Calculated properties

crystal; symmetry; case; theory; remark; result; experimental value
GaAl3P2Sb2; Cm, monoclinic; Se substitutional on P (Se_P) (next to 2 Al and 2 Ga), substitution level 1/12; r2SCAN meta-GGA; -; "lattice constant a 13.57 Å; lattice constant b 4.164 Å; lattice constant c 7.114 Å; mean distance from the doped site to its 4 nearest neighbours 2.577 Å; change in volume per atom 0.882 %"; -
Cu3ZnAl2; Imma, orthorhombic; -; DFT (PBEsol); -; density of states within about 0.4 eV of the Fermi level 0.191 states/eV per atom; -
cristobalite-type GeO2; P41212, tetragonal; -; GW (G0W0 from r²SCAN); -; "computed widest gap near the Fermi level 6.347 eV; computed gap between filled and empty levels 6.347 eV"; GeO2 (amorphous): optical gap 5.6 eV (absorption edge, fused glass)
Mg3ScNi4 (110); P4/mmm, tetragonal; film thickness 8.7 Å; HSE06 hybrid DFT; -; density of states within about 0.2 eV of the Fermi level 0.300 states/eV per atom; -
Ca3Bi2Sb; P-31m, trigonal; neutral Ca-on-Sb antisite (Ca_Sb), supercell size: 36 atoms, reference: pure elements; PET-OMAD-S+D3(BJ) (machine-learned potential); -; formation energy 1.37 eV; -
SrLu2O4; I41/amd, tetragonal; N substitutional on O (N_O), substitution level 1/16; r2SCAN meta-GGA; -; "lattice constant a 6.825 Å; lattice constant c 9.653 Å; mean distance from the doped site to its 4 nearest neighbours 2.324 Å; change in volume per atom 0.559 %"; -
AgBO2; C2/c, monoclinic; -; HSE06 hybrid DFT; -; formation energy -1.61 eV per atom; -
La4Ti3O12; R-3, rhombohedral; Bi substitutional on Ti (Bi_Ti) (site 2 of 2), substitution level 1/6; DFT-LDA; -; "net spin moment of the cell 1 μB; largest spin moment on one atom 0.181 μB"; -
DyAl3C3; P63/mmc; neutral C vacancy (5-fold site), 42-atom cell; HSE06 hybrid DFT; doubtful: the cells may be in different spin or electronic states, so their differences needn't come from the stated change; "density of states within about 0.4 eV of the Fermi level 0.099 states/eV per atom; spin polarisation near the Fermi level 5.69 %; net spin moment of the cell 30.67 μB; largest spin moment on one atom 5.011 μB"; -
YAuO2; P63/mmc; -; HSE06@PBE; -; "computed widest gap near the Fermi level 3.485 eV; computed gap between filled and empty levels 3.485 eV"; -
Ga3Al2N3P2 (11-20); R3m, rhombohedral; film thickness 6.8 Å; HSE06 hybrid DFT; -; ionization potential 5.56 eV; -
Mo3ReS4Se4; Pmm2, orthorhombic; neutral interstitial H atom (H_i), 24-atom host supercell; HSE06+D3(BJ); -; density of states within about 0.4 eV of the Fermi level 0.311 states/eV per atom; -
UPO4Cl (001); Cmcm, orthorhombic; film thickness 3.5 Å; MS-PBEl; -; ionization potential 5.19 eV; -
Pt4AgCu5 (101); P4/mmm, tetragonal; film thickness 5.4 Å; HISS; -; work function 4.85 eV; -
InNH5OF4; P-1, triclinic; -; evGW@r²SCAN; -; "computed widest gap near the Fermi level 9.786 eV; computed gap between filled and empty levels 9.786 eV"; -
Ti2Co2In (101); P4/mbm, tetragonal; film thickness 10.7 Å; HSE06 hybrid DFT; doubtful: it includes the strain energy of another functional's geometry; surface energy 2.05 J/m²; -
AlInGa6As2Sb6; Cm, monoclinic; -; SOGGA; -; density of states within about 0.4 eV of the Fermi level 0.067 states/eV per atom; -
NbAu4Ag (110); P4/mmm, tetragonal; film thickness 6.1 Å; HSE06 hybrid DFT; -; density of states within about 0.2 eV of the Fermi level 0.523 states/eV per atom; -
YRhAl4Ge2; R-3m, rhombohedral; -; DFT (PBEsol); -; lowest optical phonon at the zone centre (negative if imaginary) 88.60 cm⁻¹; -
Ge3Si11C2; P1; -; HSEsol; -; density of states within about 0.4 eV of the Fermi level 0.055 states/eV per atom; -
FeSi2 (001); P4/mmm, tetragonal; film thickness 5.1 Å; TM; doubtful: it includes the strain energy of another functional's geometry; surface energy 2.41 J/m²; -
Ba2AuP (11-20); R-3m, rhombohedral; film thickness 18.5 Å; HSEsol+SOC; -; computed smallest direct gap 0.890 eV; -
DyAgTe2; P-421m, tetragonal; -; DFT-LDA; -; net magnetic moment 1.25 μB per atom; -
Co4Ga3Al; P4/mmm; (110) surface, 8.0 Å film; HISS; doubtful: it includes the strain energy of another functional's geometry; surface energy 2.07 J/m²; -
ZrNbW4; F-43m, cubic; neutral missing W atom (v_W), 24-atom host supercell; DFT (PBEsol); -; density of states within about 0.4 eV of the Fermi level 0.665 states/eV per atom; -
TiV2C2; Immm, orthorhombic; -; DFT (PBEsol); -; "density of states within about 0.2 eV of the Fermi level 0.394 states/eV per atom; shear modulus (Hill average) 149.4 GPa; Young's modulus (Hill average) 364.7 GPa; Poisson's ratio (Hill average) 0.221; longitudinal speed of sound in a polycrystal 8.841 km/s; transverse speed of sound in a polycrystal 5.294 km/s"; -
Zr2V3Ir; P63/mmc, hexagonal; -; DFT (PBEsol); -; "elastic constant C33 271.7 GPa; elastic constant C44 63.88 GPa; Poisson's ratio (Hill average) 0.354; longitudinal speed of sound in a polycrystal 5.460 km/s; transverse speed of sound in a polycrystal 2.599 km/s; elastic Debye temperature 344.8 K"; -
spinel Ni2GeO4; -; Rh substitutional on Ge (Rh_Ge), substitution level 1/4; DFT (PBEsol); doubtful; substitution energy 3.61 eV; -
MgCdZn4S6; P3m1, trigonal; neutral missing S atom (v_S) (site 1 of 6), 36-atom host supercell; HSE06 hybrid DFT; -; "computed widest gap near the Fermi level 2.345 eV; computed gap between filled and empty levels 2.345 eV"; -
Zr3B4 (010); Immm, orthorhombic; film thickness 8.8 Å; HSEsol; -; density of states within about 0.2 eV of the Fermi level 0.339 states/eV per atom; -
RaAg2SnS4; I222; -; HSE06 hybrid DFT; -; "lattice constant a 6.825 Å; lattice constant b 7.418 Å; lattice constant c 8.421 Å; density 5.365 g/cm³; mean distance to the nearest neighbour 2.538 Å; shortest distance between two atoms 2.401 Å"; -
SrGeSe3; C2/m, monoclinic; neutral missing Sr atom (v_Sr), 30-atom host supercell; r2SCAN meta-GGA; -; "mean outward shift of the defect site's first shell of neighbours 0.113 Å; largest shift of a host atom 1.543 Å"; -